Simulation summary

MVS predicts that BaSrZn$_2$O$_2$S$_2$ (P3m1) has a CBM effective mass of 0.30 m₀.

vdW-DF3-opt2 predicts that AlGa$_3$Se$_4$F$_4$ (P3m1) has a CBM effective mass of 0.22 m₀.

HISS gives CuCdInS$_3$ (Cm) a CBM effective mass of 0.18 m₀.

LDA gives Sc$_3$InS$_6$ (R3) a CBM effective mass of 0.68 m₀.

GGA-PBEsol gives SnGe$_3$Si$_2$N$_8$ (R-3m) a CBM effective mass of 0.33 m₀.

MGGAC gives MnNi$_2$O$_6$ (P-31m) a CBM effective mass of 1.09 m₀.

HSE predicts that ZnCdSn$_2$P$_3$As (P1) has a CBM effective mass of 0.08 m₀.

HLE16 predicts that SnZn4Te2Se3 (Cm) (remark: doubtful) has a CBM effective mass of 0.48 m₀.

GGA-PBEsol predicts that Na$_3$TaS$_2$Se$_2$ (Fmm2) has a CBM effective mass of 1.48 m₀.

WC gives Mg2PdO4 (Cmmm) (remark: doubtful) a CBM effective mass of 0.76 m₀.

EV93 predicts that Tl$_2$TeS$_4$ (I4/m) (remark: doubtful) has a CBM effective mass of 0.75 m₀.

optPBE-vdW gives ordered Rb0.5K1.5O (P-4m2, no. 115) a CBM effective mass of 0.37 m₀.